compound	system	method	remark	result
gas-phase reaction SnMe(NMe2)3 + HF → SnF(NMe2)3 + CH4	-	CCSD(T)//PBE0-D3(BJ)	not checked against measurements	ΔH_rxn at 298 K -78.5 kJ/mol
clean Ru(0001)	bis(ethylcyclopentadienyl)ruthenium adsorbed on a full inhibitor layer of trimethylamine (bound by NMe3 → C3H8N* + ½ H2; 3.2 per nm²), in-plane cell area 1.57 nm², pressure of the gas 10 Pa	transition-state theory on r2SCAN+rVV10	not checked against measurements; with estimated vibrations	log10 of the equilibrium fractional coverage of the molecular (non-dissociated) precursor state at 250 °C, ignoring its reactions -7.2
Mo(110)-(2×1) with 0.5 ML of O in threefold hollow sites	C atom (in C5H7O2; bonded to H and 2 C) of reacted acetylacetone (enol) (split into C5H7O2 (on Mo) and H (on Mo)), adsorbed at a surface density of 0.89 × 10¹⁴ per cm²	PBEsol ΔSCF on r2SCAN+rVV10 geometries	its lab check passed, but had no case like this; other products may be lower	Fermi-referenced C 1s XPS binding energy calibrated to a single measured peak 284.27 eV
CH₃C(CH₃)NC* → CH₃C(CH₂)NC* + H* on Ni/Si-terminated NiSi(111)	-	harmonic transition-state theory on optB88-vdW//rev-vdW-DF2	the same calculation in rev-vdW-DF2 missed its lab check on barriers; the surface itself rearranges	log10(k_rev/s⁻¹) at 300 °C, per site at unit coverages -0.4